DFT results

Within B3LYP-D4/C-PCM with no outer waters, Cu(HO₂)(H₂O)₅²⁺ (aq) (octahedral, triplet, ligand bound by 1 OH, protonated at coordinated O; ligand, in any protonation state: peroxide) (remark: a ligand is largely a radical, so the oxidation state is only formal) is found to have a bond length from Cu to the ligand's OH of 2.559 Å, a d_min(Cu–OH2) of 2.002 Å and a maximum Cu–O(water) bond length of 2.245 Å.